Simulation summary

Crystal  Symmetry  System  Theory  Remark  Result
SrZn2InGa  I4mm  (100) surface, 4.4 Å film  r²SCAN+SOC  -  electronic DOS in a window of about ±0.2 eV centered on the Fermi energy 0.560 states/eV per atom
orthorhombic Pb3O4  Pbam  substitutional Gd on the Pb site (GdPb) (site 1 of 2), 1 in 12  DFT (r2SCAN)  -  computed highest occupied to lowest unoccupied eigenvalue gap 0.000 eV
tetragonal Pd3RhSc4(110) slab  P4/mmm  4.5 Å film  DFT-PBEsol  -  surface energy per unit area 1.4 J m⁻²
scheelite-type WBaO4  I4_1/a  substitutional Cu on the W site (CuW), 1 in 4  DFT (r2SCAN)  -  total spin moment per cell 5 μB; max. atomic spin moment m_s 1.108 μB
Ga4TeS3  P3m1  Bi substituting for Te, 1 in 4  SG4  doubtful: it includes the strain energy of another functional's geometry  energy of substitution 0.7 eV
orthorhombic Mn2CaNP  Cmcm  -  DFT (r2SCAN)  -  total magnetic moment per atom 1.1 μB/atom
tetragonal Al3CuPt2  P-4m2  substitutional Pd on the Pt site (PdPt), 1 in 8  DFT-PBEsol  -  electronic DOS in a window of about ±0.4 eV centered on the Fermi energy 0.393 states/eV per atom
CuBaSF  -  (100)-oriented film, about 8 Å thick, with Br for the outermost F  N12-SX  -  computed band gap 2.6 eV
monoclinic BiLuSr2O6  P2_1/c  substitutional Hf on the Lu site (HfLu), 1 in 4  DFT-PBEsol  -  computed max. energy gap near E_F 2.133 eV; computed highest occupied to lowest unoccupied eigenvalue gap 0.000 eV
α-SnO  P4/nmm  substitutional C on the O site (CO), 1 in 16  OFR2  doubtful: the average over energy may be far from the value at the Fermi level itself, and can even change the other way  electronic DOS in a window of about ±0.4 eV centered on the Fermi energy 0.116 states/eV per atom
tetragonal Ag2NaAsO4(100) slab  I-42m  12.3 Å film  DFT-PBEsol  -  surface energy per unit area 0.6 J m⁻²
KNi2Sb2P2  Immm  (100) surface, 6.3 Å film  DFT (LDA)  -  electronic DOS in a window of about ±0.2 eV centered on the Fermi energy 0.565 states/eV per atom